Calculated properties

HSE06+D3 predicts that mercury telluride (HgTe) (#216) has a net magnetic moment of 0.00 μB per atom.

r2SCAN+rVV10 predicts that Y2O4 (#12) has a net magnetic moment of 0.00 μB per atom.

HSE06+D3 predicts that BeK4P2 (#166) has a net magnetic moment of 0.00 μB per atom.

DFT-r2SCAN gives Ba3Ta2O7 (I4/mmm) a net magnetic moment of 0.00 μB per atom.